Simulation summary

[r²SCAN+rVV10] SrHfO3 (perovskite, 8 f.u.) with Gd-for-Sr substitution (×2) and Sr vacancy (×1), configuration: lowest-energy found, stress: none, space group: Pm, axes: pseudocubic (a ≤ b ≤ c) (remark: not checked against measurements): lattice parameter along the a axis = 4.021 Å, length of lattice vector b = 4.044 Å, unit cell parameter c = 4.054 Å, cell volume per formula unit = 65.91 Å3, mean interoctahedral B–X–B bond angle = 153.2 deg, largest absolute difference between a cell angle and 90° = 0.9 deg
[r2SCAN meta-GGA] amorphous In-Zn-O with In:Zn = 5:1, Zn atom (bonded to 4 O at 1.92 to 2.06 Å), quenched sample no. 6, free of defects (remark: such values missed their lab check; a learned potential made the glass): ⁶⁷Zn quadrupolar coupling constant C_Q = -22.1 MHz, EFG asymmetry parameter η = 0.31
[HSE06 hybrid DFT] amorphous indium tin oxide (In:Sn = 9:1 in atomic ratio) with interstitial hydrogen, sample #1 (153 atoms), Fermi level at the CBM, relative to ½H2 (remark: a learned potential made the glass; the activation energy is too high, to judge by measurements on In-Ga-Zn oxides): sum of the lowest formation energy and the long-range migration barrier, charge +1 = -0.35 eV
[RPBE ΔSCF on r²SCAN+rVV10 geometries] pristine rhodium (111) substrate, Cl atom (in Cl3W; bonded to W, and to 2 Rh of the surface) of the adsorbed product of the step WCl4* → WCl3* + Cl* (earlier: WCl5 dissociates at its bond to Cl), 1.01 nm⁻² coverage (remark: its lab check passed, but had no case like this; the product may have lower forms): BE(Cl 2p3/2) relative to the Fermi edge with single-line experimental calibration = 198.91 eV
[B3LYP-D4/C-PCM] the aqueous oxidation of the Si-As bond of SiH2(OH)-AsH2 (a cluster model of arsenic-doped silicon) by ClO⁻, 3 further explicit waters, etchant at 1 mol/L, one-step oxidation (remark: this method missed its lab check; only the oxidant's O transfer was searched, and its Cl transfer may be much faster): G(top) − G(bottom) at 25 °C for the two points that set the ωB97M-V barrier = 46.1 kJ/mol
[r2SCAN meta-GGA] tetragonal Al3Os2 (I4/mmm), freestanding (101) thin film (t = 3.09 nm), 51 atomic planes thick, aluminum outermost on each side, initially 0.59 Å from the aluminum plane beneath (remark: not checked against measurements; magnetic here, unlike the bulk, perhaps spuriously): formation energy per atom relative to the bulk compound at 0 K (chemical potential of excess atoms taken from aluminum metal) = 0.101 eV/atom, E_excess/A_nominal at 0 K (surplus atoms vs. metallic Al) = 1.83 J m⁻²
[HSE06 on r²SCAN geometries] amorphous phase of In-Ga-Zn-O with 4:1:1 cation stoichiometry, O atom (bonded to 3 In and 1 Zn; 3.15 Å from the defect) at interstitial H (charge -1; as a hydroxyl; nearest metals Zn at 2.3 Å, In at 2.6 Å, In at 2.6 Å, Zn at 2.9 Å and In at 3.0 Å) (remark: such values missed their lab check; a learned potential made the glass; it may ionize in a larger cell; metals trap two of the electrons, and in HSE06 such forms are almost never as stable as charge +1): ¹⁷O quadrupolar coupling constant C_Q = -2.17 MHz
[ωB97M-V/SMD//B3LYP-D4 with no outer waters] TaO(C2H3O2)(OH)4²⁻ (aq), distorted octahedral, singlet, ligand bound by 1 carboxyl O; ligand, in any protonation state: acetate: ε_HOMO = -9.804 eV, lowest virtual orbital energy ε_L (possibly a diffuse state) = 0.963 eV, solvation free energy (continuum model) = -878.9 kJ/mol, dipole moment (origin at the center of mass) = 10.33 D
[DFT (PBEsol)] pristine Mo(110) slab, band of the symmetric W-F stretch of F bonded to Mo and W (one mode per cell) at the reacting site before the step WF4* → WF3* + F* (earlier: WF6 dissociates at its bond to F, then the fragment gives F to the face), 1.1 nm² surface cell (remark: not checked against measurements): infrared intensity per cell for polarization perpendicular to the surface = 12 km/mol
[r²SCAN molecular dynamics] reconstructed F-terminated a-Al2O3 surface, one impact of a neutral 15 eV Ar atom, perpendicular impact on a slab at 0 K, lateral offsets of 1.32 Å from F lying 0.7 Å above the uppermost host atom and 1.45 Å from Al lying 0.5 Å below it, depth positive below that atom (remark: one trajectory, not a mean; a learned potential made the glass): instantaneous slab kinetic energy (t = 1.3 fs) = 0.00 eV, instantaneous slab kinetic energy (t = 8.9 fs) = 0.00 eV, instantaneous slab kinetic energy (t = 16.7 fs) = 0.06 eV, instantaneous slab kinetic energy (t = 24.9 fs) = 1.26 eV, instantaneous slab kinetic energy (t = 34.3 fs) = 4.00 eV, instantaneous slab kinetic energy (t = 44.7 fs) = 4.20 eV
[DFT (PBEsol)] α-cristobalite SiO2(101) with 4.9 single silanols per nm², band of the O-H stretch of OH bonded to Si (one mode per cell) at the reacting site after the step Hf-O-H* + ZnEt2 → Hf-O-ZnEt* + C2H6 (earlier: HfCl4 binds at O-H and loses Cl as HCl, then H2O replaces the grafted group's Cl with OH, releasing HCl (three times)), 1.6 nm² cell (remark: not checked against measurements; another conformer than in r2SCAN+rVV10; the product may have lower forms): infrared intensity per cell for polarization perpendicular to the surface = 1.6 km/mol
[binary-encounter-Bethe (BEB) theory on G0W0 levels//ωB97X-D3(BJ)] gaseous Ir(iPr-amd)(C2H4), name: (N,N'-diisopropylacetamidinato)(ethylene)iridium (remark: not checked against measurements): total ionization cross section at an incident electron energy of 50 eV = 42.0 Å², total ionization cross section at an incident electron energy of 70 eV = 43.7 Å², total ionization cross section at an incident electron energy of 100 eV = 42.0 Å², total ionization cross section at an incident electron energy of 200 eV = 33.0 Å², total ionization cross section at an incident electron energy of 500 eV = 19.2 Å², total ionization cross section at an incident electron energy of 1000 eV = 11.6 Å²
[r²SCAN+rVV10//rev-vdW-DF2] the reaction Si3H8* → SiH3SiH2SiH2* + H* on Si-terminated NiSi2(111) precovered with 5.2 CH2CHCH2 per nm², 1.15 nm² cell (remark: not checked against measurements; the surface itself rearranges; the layer has a lower arrangement that the search missed; the search may have missed a lower arrangement of the layer): energy of reaction with all species adsorbed separately = -0.42 eV
[ωB97M-V/SMD//B3LYP-D4] second reaction intermediate for Si–N bond cleavage by H3PO4 in the silicon nitride cluster model SiF3-N(SiH3)2 in aqueous solution, 2 further explicit waters, etchant at 1 mol/L, associative path; at this point: adduct: WBI of the Si–N bond to the leaving group = 0.73, IAO charge on the central Si atom = 1.96 e, charge of the departing N atom in the intrinsic atomic orbital basis = -1.33 e, new-bond Si–O Wiberg index = 0.64
[HSE06 on r²SCAN geometries] amorphous In-Ga-Zn oxide (In:Ga:Zn = 3:1:1), Ga atom (bonded to 4 O; 3.91 Å from the defect) at interstitial H (charge -1; as H on metal; nearest metals In at 1.7 Å, Ga at 2.4 Å, Ga at 2.9 Å, In at 2.9 Å and In at 3.2 Å) (remark: such values missed their lab check; a learned potential made the glass; usually not the lowest form at this charge): nuclear quadrupole coupling constant C_Q of ⁷¹Ga = 20.7 MHz
[r²SCAN+rVV10 on r²SCAN geometries] initially bare cubic TaN(100), then modified (added Cl: 2.6 per nm²), recoil ejection of Cl from the surface, 0.77 nm² slab at 0 K, outermost Cl launched along the outward normal, 1 bond to substrate Ta (remark: not checked against measurements): frozen-geometry removal energy E_rem of neutral Cl = 4.74 eV